Calculated properties

We ran r2SCAN+rVV10 on a shorted FeCAP made of (001)-oriented Pca21 Hf0.5Zr0.5O2 and W(110) electrodes (8 cation planes thick, ordered alloy, bcc W strained to fit the film, abrupt single-domain model, polarization counted from cubic fluorite, with 1/6 O removed for each outermost cation at its top interface, polarized toward the top interface, at the interface that the polarization points toward) (remark: not checked against measurements) and found that its 2D density of O(film)···W(electrode) close contacts is 7.6 per nm², its d_min(O_film–W_electrode) is 2.03 Å, its average O(film)–W(electrode) contact distance is 2.11 Å, its 2D density of Zr(film)···W(electrode) close contacts is 15.1 per nm², its d_min(Zr_film–W_electrode) is 2.79 Å and its average Zr(film)–W(electrode) contact distance is 3.23 Å.